Computed values

## clean GaP(110) slab, reaction InCH3(g) → InCH3* (adsorption of a growth species), calculated in a cell of 1.25 square nanometers
r2SCAN+rVV10 results
shortest bond from the adsorbed In to the surface's Ga: 2.67 Å
shortest bond from the adsorbed In to the surface's P: 2.96 Å